[r²SCAN] Ti2Mo2N3 (I4/mmm): E_form = -1.22 eV atom⁻¹
[r2SCAN+rVV10] CoCrF6 (R-3): E_form = -2.65 eV atom⁻¹
[r²SCAN] Ga2MoSbO8 (Cmmm) (remark: not the ground state): E_form = -1.98 eV atom⁻¹
[HSE06] Ga4Zn5Ag (R-3m) (remark: doubtful: it includes the strain energy of another functional's geometry): E_form = 0.03 eV atom⁻¹
[r²SCAN] K2CaSnSe4 (P2/m): E_form = -1.29 eV atom⁻¹
[SevenNet-l3i5 (machine-learned potential)] Co3Si2 (R-3m): E_form = -0.42 eV atom⁻¹
[LAK] 1T-NbSe2 (P-3m1) (remark: doubtful: it includes the strain energy of another functional's geometry): E_form = -0.85 eV atom⁻¹
[r²SCAN] Ni2PtFeMn2 (P3m1): E_form = -0.21 eV atom⁻¹
[PBEsol] PtCr (Pmma) (remark: not the ground state; doubtful): E_form = -0.21 eV atom⁻¹
[optB88-vdW] AuCu2Ba4 (P-1), P-1 atomic arrangement (remark: doubtful: it includes the strain energy of another functional's geometry): E_form = -0.11 eV atom⁻¹
[r2SCAN+D3(BJ)] V2Pd3S8 (P-3m1): E_form = -0.72 eV atom⁻¹
[PBEsol+SOC] Zr2Ge (P4/nmm) (remark: doubtful: it includes the strain energy of another functional's geometry): E_form = -0.73 eV atom⁻¹
[PBEsol] IrRu8 (I4/mmm): E_form = 0.07 eV atom⁻¹
[r²SCAN] TiAg4GeSe2Te4 (Cm): E_form = -0.30 eV atom⁻¹
[HSE06] Ni2La2O7 (Fd-3m): E_form = -1.86 eV atom⁻¹
[PBEsol] ZnCo2W (P4/mmm): E_form = -0.05 eV atom⁻¹